Simulation summary

formula; space group; system; functional; remark; result
tetragonal (P42/nmc) ZrO2 with Y on 6.25% of the cation sites and H on 3.12% of the anion sites; -; stress-free, one quasi-random Zr30Y2O62H2 cell; DFT (LDA); not checked against measurements; ε_∞ (mean) 5.57
4H-SiC; P63mc; C on Si's site next to Si on C's site, 4H polytype, charge +1, spin 1/2, on the hexagonal site of C and the quasi-cubic site of Si, about Cs symmetry, nucleus: Si with 3 C at 1.86 to 1.87 Å and 1 Si at 2.21 Å, 2.21 Å from the atom with the most spin; hybrid DFT (HSE06); the isotropic part lacks core polarization; "²⁹Si principal hyperfine coupling constant (smallest in magnitude) 9.46 MHz; ²⁹Si principal hyperfine coupling constant (intermediate in magnitude) 9.76 MHz; largest-magnitude principal value of the ²⁹Si hyperfine tensor 11.1 MHz"
cobalt (Co); No. 194; unsupported (0001) film with a thickness of 1.19 nm, made, 6 atomic planes, ordered array of 9.6 O adatoms per nm² on the upper surface, at 300 K, current flow in the [112̄0] direction, resolved by projecting onto atom-centered spheres; DFT-PBEsol; -; fraction of the ballistic conductance carried by layer 6 from the top 18.8 %
substitutional rhenium on an palladium site in a-Pd₈₀Si₂₀; -; avg. over sites; DFT (r2SCAN); a learned potential made the glass; "atoms-in-molecules (AIM) charge on Re 0.17 e; Bader volume of Re 16.2 Å³; magnetic moment per Re atom 0 μB; minimum interatomic distance to Re 2.43 Å"
N on O's site with added H near the interface of amorphous HfO2 on amorphous In3GaZn2O8; -; 2.6 Å into the amorphous In3GaZn2O8 from interface 1; TASK; "one site in one model; one charge is only metastable; the glass itself may hold the carrier; the passivant doesn't stay bonded at the defect; the same calculation in HSE06 missed its lab check"; thermodynamic charge-state transition energy (+1/0) measured from the valence band top of amorphous In₃GaZn₂O₈ -0.56 eV
GaN(0001) with OH on three of every four top Ga atoms and H₂O on the fourth, with adsorbed ClF₃; -; coverage 0.95 per nm², reacted: split into OFCl (with O from the surface, unbound) and 2 × F (on Ga), 2 Cl-F bonds opened; ωB97M-V//r²SCAN+rVV10; "not checked against measurements; the slab has an unscreened polarization field; the surface is metastable, as it has a lower form; other products may be lower"; energy of reactive adsorption from the gas phase, negative for exothermic adsorption -2.56 eV
an O vacancy in amorphous SnO2; -; mean over sites; HISS + transition-state theory with r²SCAN prefactors; "a learned potential made the glass; not checked against measurements; leaves out hops that are too fast for the theory, which lowers the mean"; "log10 k_hop(100 °C) in s⁻¹, minimum-E_m vacancy jump, vacancy charge +2 1.2; log10 k_hop(250 °C) in s⁻¹, minimum-E_m vacancy jump, vacancy charge +2 4.6; log10 k_hop(400 °C) in s⁻¹, minimum-E_m vacancy jump, vacancy charge +2 6.5"
1,5-cyclooctadiene on iridium (100); -; cod: 1,5-cyclooctadiene; detailed balance with unit sticking on r²SCAN+rVV10//rev-vdW-DF2; the same calculation in rev-vdW-DF2 missed its lab check on binding energies; "log10(k_d/s⁻¹) for desorption at 200 °C -16.3; log10(k_d/s⁻¹) for desorption at 300 °C -10.1; log10(k_d/s⁻¹) for desorption at 400 °C -5.8"